Computed values

crystal & symmetry & system & functional & remark & result \\
\hline
Br$_{3}$CsTl & Fm$\bar{3}$m & - & LDA & doubtful: the gap is so narrow that the bands may be inverted & electron band mass 0.22 m₀ \\
sodium yttrium fluoride (NaYF$_{4}$) & R$\bar{3}$m & under 7.5 GPa pressure & GW (G0W0 from PBEsol) & - & calculated min. direct gap 10.91 eV \\
barium antimonate (BaSb$_{2}$O$_{6}$) & P$\bar{3}$1m & - & PW91 & - & lowest zone-center optical phonon frequency (negative if imaginary) 88.74 1/cm \\
SSeZn$_{2}$ & P3m1 & (0001) in-plane biaxial strain of +1.6%, no out-of-plane cell relaxation & PET-OMat-S (machine-learned potential) & - & E(ε) − E(0) 5.054 meV per atom; average in-plane stress (tensile positive) 2.208 GPa \\